Computed values

HfTiAs2Br2, 2D form, strained +1% along both in-plane axes
functional: GGA-PBE
average nearest-neighbor distance: 2.617 Å
separation of the outermost nuclei along the surface normal: 3.219 Å
shortest Hf–neighbor distance in the first coordination shell: 2.608 Å
maximum first-shell Hf–neighbour separation r_max: 2.840 Å

gamma-GeTe in #62
functional: rev-vdW-DF2
remark: doubtful
average nearest-neighbor distance: 2.872 Å
average nearest-neighbor distance at the 3-coordinate Te site: 2.883 Å

LiFeP in #129, +3% strain along the [001] axis, no transverse cell relaxation
functional: r2SCAN meta-GGA
average nearest-neighbor distance: 2.376 Å
shortest Li–neighbor distance in the first coordination shell: 2.739 Å
maximum first-shell Li–neighbour separation r_max: 2.770 Å

WNbTe4, 2D form
functional: GGA-PBEsol
average nearest-neighbor distance: 2.735 Å
separation of the outermost nuclei along the surface normal: 3.840 Å
lattice parameter a: 3.545 Å
cell length b: 6.143 Å
average nearest-neighbor distance at the 6-coordinate W site: 2.734 Å

Mg2ZnO3 in #164, +2% biaxial strain parallel to (0001), zero out-of-plane strain
functional: GGA-PBEsol
average nearest-neighbor distance: 2.048 Å
shortest O–neighbor distance in the first coordination shell: 2.048 Å
maximum first-shell O–neighbour separation r_max: 2.164 Å

LaAgOSe in #156, at the lattice parameters of LaAgOTe
functional: GGA-PBEsol
average nearest-neighbor distance: 2.482 Å
average nearest-neighbor distance at the 3-coordinate Se site: 2.537 Å

PtSe2, 2D form, uniaxial strain εyy = -1.2%, y in-plane and ⊥ shortest lattice vector
functional: GGA-PBEsol
average nearest-neighbor distance: 2.491 Å
separation of the outermost nuclei along the surface normal: 2.611 Å
shortest Pt–neighbor distance in the first coordination shell: 2.491 Å
maximum first-shell Pt–neighbour separation r_max: 2.498 Å
lateral strain ε_lat (in-plane): 0.342 %

Zr3Ga2 in #127, +1.5% biaxial strain parallel to (001), zero out-of-plane strain
functional: GGA-PBEsol
average nearest-neighbor distance: 2.721 Å
shortest Zr–neighbor distance in the first coordination shell: 2.780 Å
maximum first-shell Zr–neighbour separation r_max: 3.278 Å

Au3AgSn4 in P2/m, on the lattice of Au3CuSn4
functional: GGA-PBE
average nearest-neighbor distance: 2.807 Å
average nearest-neighbor distance at the 8-coordinate Ag site: 2.854 Å

Cs2LiGaCl6 in #123, at the lattice parameters of Cs2LiGaBr6
functional: GGA-PBEsol
average nearest-neighbor distance: 2.707 Å
mean first-shell distance at the Cl site: 2.572 Å

GeTi3C3Sn in #156, at the lattice parameters of GeNb3C3Sn
functional: rVV10
average nearest-neighbor distance: 2.166 Å
mean first-shell distance at the Ti site: 2.047 Å

PtWSe4 in P2/m, on the lattice of PtWS4
functional: rev-vdW-DF2
average nearest-neighbor distance: 2.499 Å
average nearest-neighbor distance at the 3-coordinate Se site: 2.512 Å

Ti3SiO8 in #65, +3.6% [010]/[100] shear strain
functional: GGA-PBEsol
average nearest-neighbor distance: 1.858 Å
shortest O–neighbor distance in the first coordination shell: 1.788 Å
maximum first-shell O–neighbour separation r_max: 1.979 Å

AlPb2TaO6 in #225, at the lattice parameters of ScPb2TaO6
functional: r2SCAN meta-GGA
average nearest-neighbor distance: 2.200 Å
average nearest-neighbor distance at the 6-coordinate Al site: 2.028 Å

Cs3K3O2Br2 in Fmmm, on the lattice of Cs3Rb3O2Br2
functional: GGA-PBE
average nearest-neighbor distance: 3.072 Å
average nearest-neighbor distance at the 2-coordinate K site: 2.777 Å

Li2MnFeO4 in #3, -1.5% biaxial strain parallel to (001), zero out-of-plane strain
functional: GGA-PBE
average nearest-neighbor distance: 1.976 Å
shortest O–neighbor distance in the first coordination shell: 1.904 Å

Cr5Te8 in #12, +2% biaxial strain parallel to (001), zero out-of-plane strain
functional: DFT-LDA
average nearest-neighbor distance: 2.652 Å
shortest Cr–neighbor distance in the first coordination shell: 2.633 Å
maximum first-shell Cr–neighbour separation r_max: 2.826 Å

CdC6 in #191, at the lattice parameters of SnC6
functional: GGA-PBE
average nearest-neighbor distance: 1.801 Å
average nearest-neighbor distance at the 18-coordinate Cd site: 4.157 Å

MnBiSbSe4, sheet
functional: GGA-PBE
average nearest-neighbor distance: 2.785 Å
separation of the outermost nuclei along the surface normal: 10.05 Å
lattice parameter a: 4.052 Å
mean first-shell distance at the Se site: 2.835 Å

RuCo3GeSi3 in #146, +1.5% biaxial strain parallel to (0001), zero out-of-plane strain
functional: GGA-PBEsol
average nearest-neighbor distance: 2.338 Å
shortest Si–neighbor distance in the first coordination shell: 2.324 Å
maximum first-shell Si–neighbour separation r_max: 2.907 Å

WSiC2 in #156, +1.5% biaxial strain parallel to (0001), zero out-of-plane strain
functional: GGA-PBEsol
average nearest-neighbor distance: 1.948 Å
shortest W–neighbor distance in the first coordination shell: 1.975 Å
maximum first-shell W–neighbour separation r_max: 2.122 Å

VW3 in #65, +2.4% biaxial strain parallel to (010), zero out-of-plane strain
functional: r2SCAN meta-GGA
average nearest-neighbor distance: 2.723 Å
shortest W–neighbor distance in the first coordination shell: 2.715 Å
maximum first-shell W–neighbour separation r_max: 3.202 Å

InSbSTe2, 2D form, at the lattice parameters of BiSbSTe2
functional: GGA-PBE
average nearest-neighbor distance: 2.901 Å
separation of the outermost nuclei along the surface normal: 6.788 Å
average nearest-neighbor distance at the 3-coordinate In site: 2.672 Å

Al5PAs2Sb2 in #8, at the lattice parameters of Ga5PAs2Sb2
functional: GGA-PBE
average nearest-neighbor distance: 2.495 Å
average nearest-neighbor distance at the 4-coordinate Al site: 2.552 Å